When NaFe6Co8Sb2 (sodium iron cobalt antimonide) [P4/mmm] is calculated with r2SCAN meta-GGA, the mass per unit volume is 7.37 g cm⁻³, the energy above the convex hull of competing phases is 77 meV/atom, the cohesive energy of the solid is 4.38 eV/atom and the density of states at the Fermi level is 0.27 per eV per atom. We ran r2SCAN meta-GGA on Dy4Mg7Ge6 (dysprosium magnesium germanide) [C2/m] and found that its ΔHf is -0.61 eV/atom. When RbCu2Ga3O6 (rubidium copper gallium oxide) [R-3m] is calculated with r2SCAN, quasi-harmonic to first order, the r²SCAN linear thermal expansion coefficient αc at 300 K is 8.4 ×10⁻⁶ K⁻¹. When Sc7ZrV7O29(CO3) [Cm] is calculated with HSE06 hybrid DFT, the volume is 11.6 Å3/atom. When GaSiAs [Cmc21] is calculated with r2SCAN+rVV10, the net spin moment is 0.00 Bohr magnetons per atom. We ran r2SCAN meta-GGA on Zr35Po [P-6m2] and found that its G is 35 GPa and its E is 94 GPa. When La5O6 (lanthanum oxide) [C2/m] is calculated with r2SCAN meta-GGA, the ΔHf is -3.17 eV/atom. We ran r2SCAN meta-GGA on the (111) face of Mg2WPt9 intermetallic [P4/mmm] and found that its work function φ is 4.88 eV. When BiRuS [P21/c] is calculated with r2SCAN+rVV10, the net spin moment is 0.00 Bohr magnetons per atom. When B5C6N5 [Cm] is calculated with r2SCAN+rVV10, the energy above the convex hull of competing phases is 35 meV/atom, the cohesive energy of the solid is 7.20 eV/atom and the density of states at the Fermi level is 0.03 per eV per atom. When Y11BeW12O48 (yttrium beryllium tungsten oxide) [P1] is calculated with r2SCAN+U, the B0 is 123 GPa. We ran r2SCAN meta-GGA on Ti4Pt2B9 [P3m1] and found that its ΔHf is -0.89 eV/atom. When the (110) face of Hf2ReRh intermetallic [Fm-3m] is calculated with r2SCAN meta-GGA, the work function φ is 4.40 eV. When Cu2HgTeI2 [P31] is calculated with r2SCAN+rVV10, the computed band-gap energy is 1.04 eV. When the (121) face of olivine-type CaYGaO4 is calculated with r2SCAN meta-GGA, the ionization energy is 5.89 eV. We ran r2SCAN+rVV10 on mercuric telluride (HgTe) [Pnnm] and found that its mass per unit volume is 8.23 g cm⁻³, its energy above the convex hull of competing phases is 9 meV/atom and its cohesive energy of the solid is 1.78 eV/atom. In the lab, HgTe (F-43m) shows a density of 8.079 g/cm³ (single crystal, 290 K) and a cohesive energy of 1.64 eV per atom. When CaLu2ZrSeS5 [P1] is calculated with DD-r2SCANH with spin-orbit coupling, the DD-r²SCANH direct–fundamental gap difference Eg,dir − Eg is 0.10 eV. We ran r2SCAN+rVV10 on KWTe2 (potassium tungsten telluride) [P-1] and found that its ΔHf is -0.32 eV/atom. We ran r2SCAN+rVV10 on HgZn2Be2S5 (mercury zinc beryllium sulfide) [C2] and found that its ΔHf is -0.91 eV/atom. When the (01-18) face of Ga2Hf5N3 (gallium hafnium nitride) [R-3m] is calculated with r2SCAN meta-GGA, the surface energy γ is 1.92 J/m^2. When K5Pd7Sc5Te19 (potassium palladium scandium telluride) [Pm] is calculated with r2SCAN+rVV10, the net spin moment is 0.00 Bohr magnetons per atom. We ran r2SCAN meta-GGA on NaU2Hf4P7 (sodium uranium hafnium phosphide) [P63/mmc] and found that its mass per unit volume is 8.43 g cm⁻³, its energy above the convex hull of competing phases is 18 meV/atom, its cohesive energy of the solid is 5.65 eV/atom and its density of states at the Fermi level is 0.39 per eV per atom. When K4RuSb3F24 [Pmmm] is calculated with HSE06 hybrid DFT, the computed band-gap energy is 3.90 eV. We ran r2SCAN meta-GGA on La2Ir3Ga [R-3m] and found that its ΔHf is -0.80 eV/atom.